formula & symmetry & case & method & remark & vacancy–solute binding energy, positive for attraction [eV] \\
\hline
RuTi & Pm-3m & Cr migration by the vacancy mechanism, on Ru's site, paired with a vacancy of Ru & RPBE on r2SCAN geometries & not checked against measurements & -0.09 \\
HfC (hafnium monocarbide) & Fm-3m, #225 & vacancy-assisted manganese migration, Hf-site substitutional–vacancy pair, vacancy also on the Hf site & PBEsol on r2SCAN geometries & not checked against measurements & 1.14 \\